{"compound": "Sc4TaN5", "space_group": "I4/m", "method": "r²SCAN", "theoretical density [g/cc]": 6.48, "signed distance to the hull of all other phases (positive above) [meV per atom]": 25, "cohesive energy Ec [eV per atom]": 6.84, "density of states at the Fermi level [per eV per atom]": 0.22}
{"compound": "half-Heusler YNiSb", "method": "r²SCAN", "calculated band gap [eV]": 0.40}
{"compound": "Ni14GaAs", "space_group": "P4/mmm", "method": "r²SCAN", "formation energy per atom [eV per atom]": -0.08}
{"compound": "WRuSi", "space_group": "Pnma, orthorhombic", "method": "r²SCAN", "theoretical density [g/cc]": 12.49, "signed distance to the hull of all other phases (positive above) [meV per atom]": 139, "cohesive energy Ec [eV per atom]": 6.61, "density of states at the Fermi level [per eV per atom]": 0.31}
{"compound": "Ga5Al5BiSb7As2 (-123)", "space_group": "P1, triclinic", "method": "r²SCAN", "surface energy [J/m^2]": 0.61}
{"compound": "Hf4TaNbAl2", "space_group": "Amm2", "method": "r²SCAN", "volume [Å³/atom]": 19.3}
{"compound": "ZnN2O2F4", "space_group": "C2/m, monoclinic", "method": "BSE on r2SCAN", "linear dichroism at the N 1s absorption edge [Mb]": 25.83, "redshift of the first nitrogen K-edge peak from the conduction band onset by the Bethe-Salpeter equation [eV]": 5.9}
{"compound": "K3NaNi2O4", "space_group": "C2/m", "method": "r2SCAN+U", "site magnetic moment (max.) [μ_B]": 1.37, "magnetization [T]": 0.00, "min(E_non-FM) − EFM [meV per magnetic atom]": -8}
{"compound": "CaLaSiI3", "space_group": "P-3m1, trigonal", "method": "r²SCAN", "difference in %R between polarizations (λ = 555 nm) [points]": 14}
{"compound": "Ba2Pt2Ag", "space_group": "Immm, orthorhombic", "method": "anisotropic Eliashberg theory in r2SCAN", "anisotropic Eliashberg Tc (r2SCAN) [K]": 0.0}
{"compound": "ordered ZnTe0.5Se0.5", "space_group": "R3m, rhombohedral", "method": "r2SCAN+rVV10", "theoretical density [g/cc]": 5.55, "signed distance to the hull of all other phases (positive above) [meV per atom]": 31, "cohesive energy Ec [eV per atom]": 2.79}
{"compound": "SrMo2O7 (001)", "space_group": "C2/c, monoclinic", "method": "r²SCAN", "surface energy [J/m^2]": 0.19}
{"compound": "RuPtIn2", "space_group": "Fm-3m, cubic", "method": "r2SCAN+rVV10", "site magnetic moment (max.) [μ_B]": 0.70, "magnetization [T]": 0.00, "absolute value of the spin polarization at EF [%]": 0.00, "min(E_non-FM) − EFM [meV per magnetic atom]": -25}
{"compound": "wurtzite-derived zinc silicon nitride", "system": "temperature: 300", "method": "Boltzmann equation in r2SCAN", "average κL (r2SCAN, 300 K) [W/(m K)]": 55.5, "minimum principal component of κph(300 K) from the BTE at the r²SCAN level [W/(m K)]": 51.23, "max-to-min anisotropy ratio of the phonon thermal conductivity at 300 K from r²SCAN BTE calculations": 1.17, "average phonon linewidth-to-frequency ratio at 300 K from the Boltzmann transport equation with r2SCAN [%]": 0.76, "fractional contribution of intermode tunnelling to κph at T = 300 K from the phonon Boltzmann equation in r2SCAN [%]": 0.40}
{"compound": "tungsten aluminum boride MAB phase", "method": "r²SCAN", "formation energy per atom [eV per atom]": -0.33}
{"compound": "TaAu2 (10-12)", "space_group": "P6/mmm, hexagonal", "method": "r2SCAN+rVV10", "surface energy [J/m^2]": 2.10}
{"compound": "RhSbTe", "space_group": "P2_13, cubic", "system": "temperature: 300", "method": "Boltzmann equation in r2SCAN", "average κL at 300 K (BTE, r2SCAN) [W/(m K)]": 16.40, "minimum principal component of κph(300 K) from the BTE at the r²SCAN level [W/(m K)]": 16.40, "max-to-min anisotropy ratio of the phonon thermal conductivity at 300 K from r²SCAN BTE calculations": 1.00, "average phonon linewidth-to-frequency ratio at 300 K from the Boltzmann transport equation with r2SCAN [%]": 0.24, "fractional contribution of intermode tunnelling to κph at T = 300 K from the phonon Boltzmann equation in r2SCAN [%]": 1.00}
{"compound": "FeCoGe2 (10-2)", "space_group": "P2_1, monoclinic", "method": "r²SCAN", "work function φ [eV]": 4.57}
{"compound": "K2BiNbO6", "space_group": "Fm-3m, cubic", "method": "G0W0@r2SCAN", "n-type Fermi surface complexity factor Nv*K* from G0W0": 2.9, "G₀W₀ conduction-band effective mass in the light-mass direction [m_0]": 0.27, "largest principal electron effective mass (G₀W₀) [m_0]": 0.27, "assured G₀W₀ conduction-band complexity factor": 2.9, "assured electron density-of-states effective mass (G0W0) [m_0]": 0.55}
{"compound": "cesium perrhenate (CsReO4)", "space_group": "Cmc2_1, orthorhombic", "method": "PBE0", "formation energy per atom [eV per atom]": -1.89, "observed": "CsReO4 (Pnma): formation enthalpy -1076 kJ/mol (298 K)"}
{"compound": "Cu3GeS4 (112)", "space_group": "I-42m, tetragonal", "method": "r2SCAN+rVV10", "surface energy [J/m^2]": 0.78}
{"compound": "α-bismuth tetratitanate", "method": "HSE06", "lattice contribution to the a-axis thermal conductivity at 300 K (HSE06 + BTE) [W/(m K)]": 2.69, "κph,b (300 K, HSE06 BTE) [W/(m K)]": 3.24, "lattice thermal conductivity along the c axis at 300 K (BTE, HSE06) [W/(m K)]": 2.40, "MFP below which phonons contribute 50% of κ_lat at 300 K (HSE06, BTE) [nm]": 7.0, "orientation-averaged phonon thermal conductivity at 300 K excluding phonon-isotope scattering (BTE with the HSE06 hybrid functional) [W/(m K)]": 2.78, "4-phonon scattering normalised by total scattering for heat-transporting modes at 300 K (phonon Boltzmann equation, HSE06 hybrid DFT) [%]": 9.0}
{"compound": "V4Mo2C5", "space_group": "C2/m", "method": "PBEsol", "theoretical density [g/cc]": 6.85, "signed distance to the hull of all other phases (positive above) [meV per atom]": 53, "density of states at the Fermi level [per eV per atom]": 0.52}
{"compound": "Ruddlesden-Popper SrLa2Al2O7", "system": "temperature: 300", "method": "Boltzmann equation in PET-MAD, on a structure that the potential relaxed and DFT didn't", "average κL at 300 K (MLIP, BTE) [W/(m K)]": 8.82, "lattice thermal conductivity (LTC) along the highest-LTC direction, MLFF-based BTE, 300 K [W/(m K)]": 9.83, "smallest eigenvalue of κ_lat (ML potential, phonon BTE, T = 300 K) [W/(m K)]": 6.81, "max-to-min anisotropy ratio of the phonon thermal conductivity at 300 K from BTE calculations with a machine-learned force field": 1.44, "average isotopically pure lattice thermal conductivity at 300 K (BTE, machine-learning potential) [W/(m K)]": 8.83, "average phonon broadening relative to mode frequency at 300 K from the BTE with a machine-learning force field [%]": 1.94}